DFT results

zirconium at the Σ7 (321)[$\bar{1}$11] symmetric tilt grain boundary in fcc rhodium, most stable site, one solute atom per 0.81 nm² / DFT (r2SCAN) / r$_{min}$(Zr–Rh) measured from the solute 2.66 Å / Zr solute charge from Bader analysis 1.76 e / Zr solute Voronoi volume 15.5 Å³